Simulation summary

[PBE0-D3(BJ)//ωB97X-D3(BJ)] gas-phase ligand exchange InCl3 + Si(CH3)3(N(CH3)2) → In(N(CH3)2)Cl2 + SiCl(CH3)3 (remark: not checked against measurements): Δ_rH(298 K) = 29.2 kJ/mol
[PBE0-D3(BJ)//ωB97X-D3(BJ)] gaseous ScCl3(PMe3), name: trichloro(trimethylphosphine)scandium (remark: not checked against measurements): ionization energy without geometry relaxation = 9.78 eV, adiabatic ionization energy = 8.71 eV, EA_vert = 0.15 eV, adiabatic electron affinity (AEA) = 0.74 eV, negative-ion vertical detachment energy = 1.31 eV
[DD-PBE0 on HSE06 geometries] AlN, Si_Al-v_N complex, charge -3, spin 1/2, about Cs symmetry, nucleus: Al with 3 N at 1.91 to 1.93 Å and 1 Si at 2.35 Å, 2.35 Å from the atom with the most spin: ²⁷Al nuclear quadrupole coupling constant (NQCC) = -6.22 MHz, Voronoi spin population of the atom = 0.029 electrons
[binary-encounter-Bethe (BEB) theory on G0W0 levels//ωB97X-D3(BJ)] gaseous Se(NEtMe)(OH), name: (ethylmethylamido)(hydroxo)selenium (remark: not checked against measurements): total EI cross section (10 eV) = 0.389 Å², total EI cross section (12 eV) = 1.15 Å², total EI cross section (15 eV) = 2.87 Å², total EI cross section (20 eV) = 6.66 Å², total EI cross section (30 eV) = 12.2 Å², total EI cross section (50 eV) = 16.7 Å²
[r2SCAN with half a core hole] amorphous InGaZnO4 quenched at 3 K/ps, O atom (of a hydroxyl; neighbours Zn at 2.00 Å (which has 5 O), Zn at 2.05 Å (4 O), In at 2.21 Å (5 O); H at 1.001 Å; 1.0 Å from the defect) at interstitial H (charge +1; as a hydroxyl; nearest metals Zn at 2.4 Å, Zn at 2.4 Å, In at 2.5 Å, Ga at 2.6 Å and Ga at 2.9 Å), 1 eV smearing, energy calibration from the experimental ZnO peak position (remark: such values missed their lab check; a learned potential made the glass; includes a lasting rearrangement of the glass): leading-edge position of the O K-edge XAS at σ_abs = 0.25 Mb = 534.00 eV, O K-edge XAS centroid (528–548 eV) = 540.18 eV, photon energy of the 1st of 2 absorption maxima at the oxygen K edge = 539.6 eV, energy of the 2nd of 2 maxima in the oxygen K-edge X-ray absorption spectrum = 546.3 eV
[rev-vdW-DF2] HfO2(-111) (monoclinic, hydroxylated, terminal OH 2.3/nm², bridging OH 2.3/nm²), band of the O-H stretch of hydrogen-bonded OH bonded to two Hf (one mode per cell) at the reacting site before the step O-H* + AlMe3 → O-AlMe2* + CH4, simulation cell of 1.3 nm² (remark: not checked against measurements): IR intensity per cell with the field normal to the surface = 38 km/mol
[r2SCAN] Mn substituting for Si at the coincidence interface of tetragonal MoSi2(110) with Ti-terminated TiN(111), substituting on the most open Si site, one solute atom per 0.71 nm², matched at 4:9 surface cells, rotated by 0.1°, TiN strained by 0.9% and 0.6% (remark: not checked against measurements; an idealized interface, with no sites tried inside the TiN): impurity segregation energy with respect to a substitutional lattice site in bulk MoSi2 (negative if bound) = -0.32 eV
[CCSD(T)//ωB97X-D3(BJ)] the gas-phase dissociative ionization e⁻ + AlCl2(NHtBu) → AlCl(NHtBu)⁺ (rearranged) + Cl + 2 e⁻ (remark: not checked against measurements): thermochemical threshold E_th(0 K) = 11.67 eV
[ωB97M-V/SMD//B3LYP-D4] aqueous oxidation of the Si-Si bond of SiH-Si under the dimer of a nine-atom cage cut from Si(100) and capped with H (a cluster model of silicon) by peracetic acid, multistep oxidation in 1 M etchant with 3 extra explicit solvent waters (remark: this method missed its lab check): relative Gibbs energy of the pre-reactive complex (25 °C, separated reactants as zero) = 21.2 kJ/mol, relative Gibbs energy of the intermediate (bond unbroken, 25 °C, separated reactants = 0) = 83.4 kJ/mol, ΔG(TS2) vs. separated reactants (Si–O forming, Si–Si and O–O breaking, 25 °C) = 108.4 kJ/mol, relative Gibbs energy of the post-reaction complex (25 °C, separated reactants as zero) = -455.3 kJ/mol
[rev-vdW-DF2] B in-diffusion at Al/Ru-terminated RuAl(110), starting at the energetically preferred surface site and ending at the preferred site in the first 2.15 Å below the surface, 1.3 B atoms/nm² (remark: not checked against measurements): E_a (overall, without ZPE) = 0.79 eV, zero-point energy correction to the barrier = -0.01 eV, preexponential factor A at 300 °C = 5.3e+12 s⁻¹
[r2SCAN] Pd-doped (20-21)[1-210] symmetric tilt GB in hcp Ru, 0.72 nm² per solute atom (remark: only its sign was checked against measurements; the host has moments that may be an artifact): Rice-Wang ΔW_sep per solute, no solute migration to a better surface site after cleavage (< 0 embrittling) = -0.52 eV, segregation-induced change in ideal work of fracture per unit area, solute staying at its as-cleaved site = -0.12 J/m²
[r2SCAN + harmonic transition-state theory] Si3≡Si• dangling bond near the Al2O3/Si(001) interface, 0.9 Å into the Si from interface 1, the upper (001) face of Si against Al2O3, total charge 0, reaction: Si-H → bare Si + H on a nearby anion (remark: one path at one site in one model; only H's modes are counted; no tunnelling; the same calculation in HSE06 missed its lab check): KIE (k_H/k_D) of the forward reaction at 125 °C = 2.3, KIE (k_H/k_D) of the forward reaction at 400 °C = 1.8, deuterium kinetic isotope effect (k_H/k_D) for the backward reaction at 125 °C = 4.9, deuterium kinetic isotope effect (k_H/k_D) for the backward reaction at 400 °C = 2.7
[harmonic transition-state theory on r2SCAN+rVV10//rev-vdW-DF2] the reaction Zr(CH3O)(MeCp)2(CH3)* → Zr(CH3O)(MeCp)2* + CH3* on Al-terminated D023-ZrAl3(110) (remark: the same calculation in rev-vdW-DF2 missed its lab check on barriers): log10(k_f/s⁻¹) at 200 °C = 8.2, log10(k_f/s⁻¹) at 300 °C = 9.0, log10(k_f/s⁻¹) at 400 °C = 9.6, log10 of the reverse rate constant in s⁻¹ at 300 °C, per site at unit coverages = 1.7, log10 of the fraction of gas-phase collisions with the surface that lead to reaction at 300 °C = -0.1
[r2SCAN] Ga-Zn-O in the amorphous phase (Ga:Zn at. ratio 1:5), 12 non-hydroxyl O atoms (those within 4 Å of the defect) at interstitial H (charge +1; as a hydroxyl; nearest metals Ga at 2.4 Å, Zn at 2.4 Å, Zn at 2.5 Å, Ga at 2.6 Å and Zn at 2.7 Å) (remark: not checked against measurements; a learned potential made the glass; without the cell's charged background, about 0.2 eV higher per unit of positive charge): average defect-induced change in the initial-state O 1s binding energy of the same atoms = 0.03 eV
[LAK on r2SCAN geometries] amorphous InGaZnO_x (In/Ga/Zn molar ratio 2/1/3), In atom (bonded to 5 O and 1 H; to 5 O without the defect; 1.89 Å from the defect) at interstitial H (charge -1; as H on metal; nearest metals Zn at 1.6 Å, In at 1.9 Å, Zn at 2.4 Å, Zn at 2.5 Å and Ga at 2.9 Å) (remark: such values missed their lab check, which had only other elements; a learned potential made the glass; usually not the lowest form at this charge): ¹¹⁵In nuclear quadrupole coupling constant (C_Q) = -183 MHz
[r2SCAN on PBEsol geometries] amorphous Ru35Zr65, melt-quenched (remark: not fully relaxed; a learned potential made the glass): Ru share of the Fermi-level PDOS (approx.) = 40 %, Zr share of the Fermi-level PDOS (approx.) = 60 %
[harmonic transition-state theory on RPBE//rev-vdW-DF2] the reaction CH3CH2I* → CH3CHI* + H* on Ir(111) precovered with 1.9 hfac per nm², 1.61 nm² cell, hfac: hexafluoroacetylacetonate (remark: any barrier to entering the layer is left out): log10 of the reactive sticking coefficient at 300 °C, neglecting site blocking by the layer = -17.7
[PBEsol on HSE06 geometries] GaN, Pt_Ga center, charge +1, spin 1, about Cs symmetry, nucleus: Ga with 4 N at 1.93 to 1.99 Å, 3.16 Å from the atom with the most spin, mean of 2 alike (remark: the ground state is unsure; the isotropic part lacks core polarization): isotropic hf interaction constant a of ⁶⁹Ga = -8.13 MHz, axial hyperfine coupling constant b of ⁶⁹Ga (with A∥ = a + 2b) = 0.41 MHz
[LAK ΔSCF on r2SCAN geometries] amorphous InGaZnO_x (In/Ga/Zn molar ratio 10/1/1), In atom (neighbours O at 2.06, 2.08, 2.12, 2.15 and 2.49 Å; nearest metal In at 3.17 Å; 3.2 Å from the defect) at interstitial H (charge +1; as a hydroxyl; nearest metals In at 2.5 Å, In at 2.6 Å, In at 2.6 Å, In at 2.7 Å and In at 3.2 Å) (remark: not checked against measurements; a learned potential made the glass; without the cell's charged background, about 0.2 eV higher per unit of positive charge): core-electron binding energy shift ΔCEBE of In 3d from the In mean in the defect-free film = 0.27 eV
[r2SCAN] O vacancy near the SiO2/GaN interface, polar faces of GaN, 3.0 Å into the amorphous SiO2 from interface 1, the Ga face, (0001), of GaN against SiO2, total charge +1, reaction: Si-H-Si → Si-Si + H on a nearby anion (remark: one path at one site in one model; the products have a lower arrangement; only H's modes are counted; not checked against measurements): zero-point energy contribution to the forward reaction barrier for hydrogen (¹H) = -0.089 eV, change in forward barrier height due to zero-point energy, deuterated = -0.063 eV, zero-point contribution to the barrier of the back reaction with hydrogen = -0.162 eV, zero-point energy correction to the reverse barrier for deuterium = -0.115 eV, ZPE correction to the reaction energy (H) = 0.073 eV, reaction ZPE change, products minus reactants, with D = 0.052 eV
[r2SCAN on r2SCAN+rVV10 geometries] phosphosilicate glass with one P to eight Si (modelled as Si32P4O74), reaction Si-O + H2S → Si-SH + H-O of one molecule with one Si-O bond, at one 1.62 Å bond picked for a low transition state, with the attacked Si bonded to 4 O, and the leaving O to 2 Si at an angle of 132° to the bond (remark: the same calculation in r2SCAN+rVV10 missed its lab check on reaction energies; the glass is a bond-switching model): energy change on reaction, starting from the free gas and the gas-free glass (negative when favoured) = 0.74 eV
[rev-vdW-DF2] decomposition of surface-bound CH2CCH2 to surface-bound CH2CCH and hydrogen adatom on Co(0001) (remark: the saddle is mainly another motion than the bond's breaking): length of the breaking C-H bond in the transition state = 1.21 Å, magnitude of the TS imaginary frequency with the slab atoms held fixed = 115 cm-1, net Bader charge of the adsorbate at the transition state = -0.67 e, zero-point energy correction to the forward activation energy = -0.07 eV
[RPBE//r2SCAN+rVV10] (101) face of low cristobalite (SiO2) bearing 4.9 Cl atoms per nm², etch step (*O)SiCl3 + HCl(g) + H2O(g) → *OH + H2O(g) + SiCl4(g) (HCl breaking the last Si-O back bond, with H2O as the proton's relay; once the site has reacted with 2 HCl), in-plane cell area of 1.63 nm² (remark: not checked against measurements): total binding energy of the two coadsorbed reactants relative to the free molecules and surface (negative if bound) = 0.19 eV, overall reaction energy (isolated reactants to isolated products) = -0.55 eV, energy of reaction from infinitely separated reactants to surface-bound products prior to desorption = -0.51 eV, E(both gaseous products desorbed) − E(both adsorbed) = -0.04 eV
[harmonic transition-state theory on r2SCAN+rVV10//rev-vdW-DF2] reaction Rh(EtCp)(CO)2* → Rh(CO)2* + (EtCp)* on Rh(111) precovered with 5.7 NH per nm², A = 1.57 nm² (remark: the same calculation in rev-vdW-DF2 missed its lab check on clean surfaces' barriers; DFT didn't follow the whole path; the slab's lower magnetic state isn't used; may be too fast, as any rise to the separated fragments isn't counted): log10(k_f/s⁻¹) at 200 °C = -2.3, log10(k_f/s⁻¹) at 300 °C = 0.3, log10(k_f/s⁻¹) at 400 °C = 2.1, log10 of the reactive sticking coefficient at 300 °C, neglecting site blocking by the layer = 0.0